Simulation summary

[r2SCAN meta-GGA] non-crystalline In-Ga oxide of metal composition In:Ga = 3:1, O atom (bonded to 3 In and 1 Ga; 2.85 Å from the defect) at an O vacancy holding one H (charge -1; as H on metal; the missing O was bonded to 3 In and 1 Ga; nearest metals Ga at 1.7 Å, In at 1.9 Å, In at 2.4 Å, In at 2.5 Å and In at 3.6 Å) (remark: not checked against measurements; a learned potential made the glass; it may ionize in a larger cell; metals trap two of the electrons, and in HSE06 such forms are almost never as stable as charge +1; without the cell's charged background, about 0.2 eV higher per unit of positive charge; with the core hole its sign may differ): initial-state O 1s binding energy relative to the average for oxygen in the defect-free film = 0.70 eV, O 1s binding energy shift without final-state effects, relative to the same atom in the absence of the defect = 0.06 eV
[LAK with a full core hole on r2SCAN geometries] a-In–Ga–Zn–O with cation ratio In:Ga:Zn = 1:4:1, O atom (neighbours Ga at 1.88 Å (which has 4 O), Ga at 1.96 Å (5 O), Ga at 2.02 Å (5 O); 2.61 Å from the defect) at an O vacancy (charge +2; the missing O was bonded to 1 In and 2 Ga; nearest metals In at 1.8 Å, Ga at 2.2 Å, Ga at 2.5 Å, In at 3.2 Å and Ga at 3.5 Å), 1 eV broadening applied, energy calibrant: measured ZnO peak (remark: such values missed their lab check; a learned potential made the glass; includes a lasting rearrangement of the glass): photon energy at which the O K-edge absorption cross section first reaches 0.25 Mb = 532.07 eV, normalized first moment of the O K-edge XAS spectrum over 528–548 eV = 538.40 eV, O K-edge XAS peak position (1st of 4 peaks) = 533.9 eV, energy of the 2nd of 4 maxima in the oxygen K-edge X-ray absorption spectrum = 536.3 eV, O K-edge XANES peak position (peak 3 of 4) = 538.4 eV, photon energy of the 4th of 4 absorption maxima at the oxygen K edge = 541.3 eV
[HSE06 hybrid DFT] m-HfO₂, In(Hf)–Nb(Hf) pair, charge +1, spin 1/2, about C1 symmetry, nucleus: O with 3 Hf at 2.04 to 2.19 Å, 2.71 Å from the atom with the most spin: principal component of A(¹⁷O) with the smallest absolute value = -0.54 MHz, principal component of A(¹⁷O) with the second-largest magnitude = -1.00 MHz, principal component of A(¹⁷O) with the largest absolute value = -30.2 MHz, core contribution to the ¹⁷O Fermi contact term = 8.22 MHz
[B3LYP-D4/C-PCM] cleavage of the Zr-O bond in ZrF₃-OSi(OH)₃ (a model cluster for Zr silicate) by aqueous HF, 3 extra explicit H2O, [etchant] = 1 M, incoming ligand coordinates to the metal first (remark: this method missed its lab check; the metal has fewer neighbors than in many solids, so may react far more easily than its film; the metal may hold too few waters; ωB97M-V's barriers on metals are below measured ones; forms with a further bridge, which can be much lower, were left out): Gibbs free energy rise ΔG (25 °C, between the two barrier-defining points of ωB97M-V) = 34.6 kJ/mol
[optB88-vdW//rev-vdW-DF2] atomic I adsorbed on Ni-terminated δ-Ni2Si(100) (axes b < a < c) precovered with 2.9 PF3 per nm², 1.05 nm² cell (remark: the same calculation in rev-vdW-DF2 missed its lab check on clean surfaces): ΔE_ads (negative for stable adsorption) = -2.90 eV, change in adsorption energy relative to the clean surface (positive = weaker binding) = 0.17 eV
[DFT (PBEsol)] Ruddlesden-Popper Sr₄Ti₃O₁₀ with 1 Sr replaced by Ba per 2 formula units, stress-free, space group Amm2 (remark: not checked against measurements): calculated energy gap = 1.83 eV
[ωB97M-V/SMD//B3LYP-D4] aqueous HF–HCl etching of the Si-O bond of Si(OH)₂-O in the ring cluster Si(OH)₂O(SiH₂O) (model of strained SiO₂), 1 M pre-complexed etchant, +3 explicit H2O, associative route (remark: this method missed its lab check): ΔG‡(25 °C, largest rise from reactants or any earlier minimum) = 27.4 kJ/mol, log10 of the Eyring rate constant per bond (s⁻¹) at 25 °C and 1 M preassociated etchant = 8.0
[DFT (PBEsol)] Ruddlesden-Popper Ba5Zr4O13, stress-free, space group C2/c (remark: not checked against measurements; its symmetry isn't settled): lowest optical phonon frequency ω(Γ) for the 44-atom cell with no LO-TO correction = 14 cm⁻¹, highest zone-centre optical phonon frequency in the 44-atom cell without LO-TO splitting = 785 cm⁻¹
[HSE06 on r2SCAN geometries] amorphous In-Zn oxide (In:Zn = 1:5), O atom (bonded to 1 In and 3 Zn; 2.81 Å from the defect) at interstitial H (charge -1; as H on metal; nearest metals Zn at 1.7 Å, Zn at 1.7 Å, Zn at 1.7 Å, Zn at 3.3 Å and Zn at 3.4 Å) (remark: such values missed their lab check; a learned potential made the glass; usually not the lowest form at this charge): oxygen-17 quadrupolar coupling C_Q = 2.18 MHz
[PBEsol (partly with r2SCAN force constants) + T-matrix and Boltzmann transport] AlSb, Fe(Al), neutral charge state, spin moment 5 μB, defect density 1×10²⁰ cm⁻³ (remark: the same calculation in r2SCAN missed its lab check; leaves out scattering by the defect's spin or reorientation): mean defect scattering rate of 0.5 THz phonons = 0.068 ns⁻¹, mean defect scattering rate of 1 THz phonons = 1.5 ns⁻¹, mean defect scattering rate of 1.5 THz phonons = 19 ns⁻¹, mean defect scattering rate of 2 THz phonons = 35 ns⁻¹, mean defect scattering rate of 3 THz phonons = 14 ns⁻¹
[r2SCAN+rVV10] hydroxylated monoclinic ZrO2(-111), with 4.5 bridging OH per nm², surface O atom (bonded to H and Zr, and to Zr of the adsorbate; 0.4 Å above the adsorbate-free surface's top heavy atom) beside intact adsorbed ZrCp(NMe2)3, coverage 0.75 per nm² (remark: partly dissociated, with a bond stretched by over 18%; a bond of the surface opens): oxygen–hydrogen bond length = 0.98 Å, oxygen–zirconium bond length = 2.11 Å, distance from surface O to the bonded Zr atom of the adsorbate = 2.11 Å
[DFT-LDA] vacancy-compensated In-doped Pca2₁ HfO₂, In on 6.25% of cation sites and vacancies on 1.56% of O sites, biaxially strained (+2%) (111) film, single Hf₃₀In₂O₆₃ SQS, coherent polarization reversal by exchange of the polar and nonpolar spacer layers (remark: the same calculation in r2SCAN+rVV10 missed its lab check; another path to the same state is lower; real films switch at far lower fields): Ec (intrinsic, max. path slope, forward) = 18.0 MV/cm, Ec,int from the path's maximum slope, backward direction = 13.9 MV/cm
[r2SCAN+rVV10] 4-atom Pd cluster on CH₃-covered Si(111) with full coverage of one CH₃ on each top-layer Si atom, lowest-energy isomer identified, without surface reaction (remark: this method missed its lab check; an atom lies within the surface; the lowest form lies wholly beneath the top layer; the flat form isn't level): energy released per atom on forming the adsorbed cluster from free gas-phase atoms (positive if exothermic) = 3.86 eV
[ωB97M-V/C-PCM//B3LYP-D4] the aqueous cleavage of the Si-O bond of Si-OH at a corner of the cage Si4O6, whose other corners bear H (a cluster model of SiO2) by acid hydrolysis with H3O⁺, 3 further explicit waters, etchant at 1 mol/L, associative path (remark: this method missed its lab check; the change with temperature is unreliable; probably too high, as the hydronium must stay beside the bond): log10 of the reaction rate per bond in 1/s from the Eyring equation at 80 °C with 1 M etchant = -1.2, log10 of the reaction rate per bond in 1/s from the Eyring equation at 160 °C with 1 M etchant = -0.5
[r2SCAN meta-GGA] Ga dangling bond with N_3 back-bonding and an added H, near the SiO₂/Al₀.₂₅Ga₀.₇₅N interface on the polar faces, in Al₀.₂₅Ga₀.₇₅N, 0.6 Å from the metal-polar Al₀.₂₅Ga₀.₇₅N(0001)/SiO₂ interface (no. 1) (remark: one site in one model; a lower structure may be missing; not checked against measurements): hydrogen binding energy referenced to the isolated atom (Fermi energy at the center of the Al₀.₂₅Ga₀.₇₅N bandgap, positive if favorable) = 2.45 eV, H binding energy Eb (free-atom reference, positive if bound, EF at the Al₀.₂₅Ga₀.₇₅N CBM) = 3.38 eV
[optB88-vdW//rev-vdW-DF2] CH₃NCH₂/CoSi₂(110) with mixed Co/Si termination (remark: the same calculation in rev-vdW-DF2 missed its lab check on binding energies): harmonic Gibbs free energy of adsorption at 10 Pa and 200 °C = -0.64 eV, harmonic Gibbs free energy of adsorption at 10 Pa and 300 °C = -0.37 eV, harmonic Gibbs free energy of adsorption at 10 Pa and 400 °C = -0.11 eV
[harmonic transition-state theory on r2SCAN+rVV10//rev-vdW-DF2] reaction Ir(MeCp)(chd)* + O* → Ir(cyclo[C(CH2)CHCHCHCH])(chd)* + OH* on Ir(111), chd: 1,3-cyclohexadiene (remark: the same calculation in rev-vdW-DF2 missed its lab check on barriers; an adsorbate's ring lies on the surface, and has nearly left its metal): common logarithm of the rate constant of the back reaction in s⁻¹ per site, at 300 °C and unit coverages = -19.1
[DD-PBE0 on HSE06 geometries] α-Al₂O₃, C(O)–Zn(Al) pair, charge 0, spin 1/2, about C1 symmetry, nucleus: Al with 5 O at 1.80 to 2.03 Å and 1 C at 2.00 Å, 2.0 Å from the atom with the most spin (remark: this charge is never the stable one): atomic spin population (Voronoi partitioning) = 0.027 electrons
[transition-state theory on HSE06-D3(BJ)//r2SCAN+rVV10] (100) germanium with a 2×1 dimer reconstruction and every dimer atom singly F-terminated, etch step (*Ge)GeF3 + HCl(g) → *GeH + GeClF3(g) (HCl breaking the last Ge-Ge back bond; once the site has reacted with 2 F2), in-plane cell area of 1.28 nm² (remark: r2SCAN+rVV10 missed its lab check on barriers; other bonds change too): log10 of the forward rate per vacant site (s⁻¹) from the gas at a reactant partial pressure of 1 Torr and 25 °C = -20.8, log10 of the forward rate per vacant site (s⁻¹) from the gas at a reactant partial pressure of 1 Torr and 250 °C = -10.9, log10 of the forward rate per vacant site (s⁻¹) from the gas at a reactant partial pressure of 1 Torr and 600 °C = -5.4, log10 of the rate constant in s⁻¹ for reaction from the adsorbed state at 25 °C = -16.0, log10 of the rate constant in s⁻¹ for reaction from the adsorbed state at 250 °C = -3.9, log10 of the rate constant in s⁻¹ for reaction from the adsorbed state at 600 °C = 2.6
[r2SCAN+rVV10] amorphous SiO₂ terminated with 2.1 OSiMe3 and 2.1 OH per nm², F atom (in C2HF3O2; bonded to C; one of 3 alike) of reacted CF3COOH (turned into C3H4F3O2 (with CH3 from the slab, on Si)), surface coverage 0.69 nm⁻² (remark: one small patch, and a learned potential made the glass; the surface is metastable, as it has a lower form; other products may be lower): fluorine–carbon bond length = 1.34 Å, z − z(top heavy atom of the adsorbate-free surface) = 2.1 Å
[r2SCAN meta-GGA] Al₂Au in Fm3̄m, No. 225, freestanding 0.21-nm-thick (110)-oriented thin film, 1 atom thick, at 300 K, current in the [001] direction (remark: not checked against measurements): width-normalized ballistic conductance at ΔEF = -0.2 eV = 3.41 G₀/nm, width-normalized ballistic conductance at ΔEF = -0.1 eV = 3.62 G₀/nm, width-normalized ballistic conductance at ΔEF = +0.1 eV = 3.43 G₀/nm, width-normalized ballistic conductance at ΔEF = +0.2 eV = 2.90 G₀/nm
[PBEsol on HSE06 geometries] Si₃N₄/Si(111), N vacancy (charge +1; 4.2 Å into the amorphous Si3N4 from the interface; nearest its centre are Si at 1.3 Å, Si at 1.7 Å and N at 2.4 Å) in a stack (remark: atoms' shifts narrowly missed their lab check; one small model of the interface; atoms move off their sites): initial-state N 1s core-electron binding energy shift (ΔCEBE) induced by the defect on one atom lying 2.7 Å from its centre, the higher in value of 2 classes at that radius = 0.38 eV, initial-state N 1s XPS shift produced by the defect at a single atomic site 2.9 Å from its center = 0.07 eV, defect-induced initial-state Si 2p binding-energy shift for one atom 3.1 Å from the defect center (lower-valued of 2 site types at that distance) = 0.00 eV, initial-state Si 2p core-electron binding energy shift (ΔCEBE) induced by the defect on one atom lying 3.1 Å from its centre, the higher in value of 2 classes at that radius = 0.48 eV, initial-state N 1s XPS shift produced by the defect at a single atomic site 3.2 Å from its center = -1.64 eV, defect-induced initial-state N 1s binding-energy shift for one atom 3.3 Å from the defect center (lower-valued of 2 site types at that distance) = 0.03 eV
[HSE06 hybrid DFT] HfO₄Zr in Pc, No. 7, La(Zr)–Sr(Hf) pair, polar orthorhombic phase, Hf and Zr in alternate (001) planes, charge 0, spin 1/2, about C1 symmetry, nucleus: Sr with 8 O at 2.31 to 3.11 Å, part of the defect, 5.73 Å from the atom with the most spin (remark: the defect's images may have set the spin's place; the isotropic part lacks core polarization): isotropic hyperfine interaction constant A_iso for ⁸⁷Sr = 0.03 MHz, ⁸⁷Sr anisotropic hyperfine coupling b (A∥ = a + 2b) = -0.03 MHz
[HSE06 (relaxed in HSE06)] H interstitial in an amorphous In-Sn mixed oxide (In:Sn = 1:1 by moles of metal) (remark: a learned potential made the glass; not checked against measurements): standard deviation over sites of the lowest single-hop barrier for proton transfer to another O, charge +1 = 0.37 eV